Computed values

tetragonal TlS (space group I4/mcm), (100) facet | r²SCAN+rVV10 | surface energy σ: 0.35 J/m^2